compound, system, theory, remark, highest overall climb for the wall to pass the defect (easier direction) [eV], highest overall climb for the wall to pass the defect (harder direction) [eV]
Al impurity replacing Hf at the 180° DW on (010) in the polar o-phase (Pca2_1) of Hf0.5Zr0.5O2, "tetragonal pattern kept, polar layers in register, cations ordered in planes alternating along c, -1% biaxial strain across the polar axis, charge -1, defect at (0, 0, 0) of the non-polar parent cell, one defect per 53 Å² of wall, wall moving with O staying in its cation tetrahedron", HSE06 on r²SCAN+rVV10 geometries, "not checked against measurements; the wall slides freely from some places; uncorrected for its images' field, which can attract the wall", 0.450, 0.451
Y in place of Hf at the 180° domain wall on (010) in polar orthorhombic (Pca21) HfO2, "with the tetragonal pattern kept and the polar layers in register, at -2% biaxial strain across the polar axis, charge -1, defect at (0, 0, 0) of the non-polar parent's cell, one defect per 52 Å² of wall, wall moving with oxygen staying in its cation tetrahedron", PBEsol on r²SCAN+rVV10 geometries, "not checked against measurements; uncorrected for its images' field, which can attract the wall", 0.422, 0.642